When the cubic CdS(111)B/rhombohedral Al2O3(0001) heterointerface, coincidence cell 2 is calculated with r²SCAN+rVV10 with HSE06 band edges, the VBO (CdS relative to Al2O3) is 0.959 eV and the CBO (CdS relative to Al2O3) is -5.13 eV.
When the Cs2GeF6(111)/ZnO(10-10) heterointerface is calculated with r²SCAN+rVV10 with HSE06 band edges, the VBO (Cs2GeF6 relative to ZnO) is -4.27 eV and the CBO (Cs2GeF6 relative to ZnO) is 2.00 eV.
When P-3m1 ThCu2P2(0001) on R3m InSe(0001) is calculated with r²SCAN+rVV10 with HSE06 band edges, the VBO (ThCu2P2 relative to InSe) is 1.26 eV and the CBO (ThCu2P2 relative to InSe) is 0.490 eV.
We ran r²SCAN+rVV10 with HSE06 band edges on the OsAl2(110)/rhombohedral Al2O3(01-12) heterointerface, coincidence cell 2 and found that its VBO (OsAl2 relative to Al2O3) is 3.96 eV and its CBO (OsAl2 relative to Al2O3) is -3.20 eV.
We ran r²SCAN+rVV10 with HSE06 band edges on the GaP(110)/GdTaO4(001) heterointerface (remark: 4f levels left out) and found that its VBO (GaP relative to GdTaO4) is 3.46 eV and its CBO (GaP relative to GdTaO4) is 0.0723 eV.
We ran r²SCAN+rVV10 with HSE06 band edges on the CaSe(100)/CaMg2As2(10-11) heterointerface and found that its VBO (CaSe relative to CaMg2As2) is -1.17 eV and its CBO (CaSe relative to CaMg2As2) is -0.162 eV.
When the cubic HfO2(111)/SrO(100) heterointerface is calculated with r²SCAN+rVV10 with HSE06 band edges, the VBO (HfO2 relative to SrO) is -1.35 eV and the CBO (HfO2 relative to SrO) is -0.689 eV.
When Fm-3m CaF2(110) on P-43m Cu3TaSe4(110) is calculated with r²SCAN+rVV10 with HSE06 band edges, the VBO (CaF2 relative to Cu3TaSe4) is -4.17 eV and the CBO (CaF2 relative to Cu3TaSe4) is 2.93 eV.
We ran r²SCAN+rVV10 with HSE06 band edges on the BaGeF6(01-12)/RhF3(10-14) heterointerface and found that its VBO (BaGeF6 relative to RhF3) is -2.95 eV and its CBO (BaGeF6 relative to RhF3) is 2.40 eV.
When the La2SiO5(010)/GeS(100) heterointerface is calculated with r²SCAN+rVV10 with HSE06 band edges, the VBO (La2SiO5 relative to GeS) is -2.42 eV and the CBO (La2SiO5 relative to GeS) is 2.13 eV.
We ran r²SCAN+rVV10 with HSE06 band edges on the TiS2(0001)/WSe2(0001) heterointerface, coincidence cell 2 and found that its VBO (TiS2 relative to WSe2) is -0.0752 eV and its CBO (TiS2 relative to WSe2) is -0.876 eV.
We ran r²SCAN+rVV10 with HSE06 band edges on the SrCN2(01-12)/CuGaS2(101) heterointerface and found that its VBO (SrCN2 relative to CuGaS2) is -0.270 eV and its CBO (SrCN2 relative to CuGaS2) is 1.95 eV.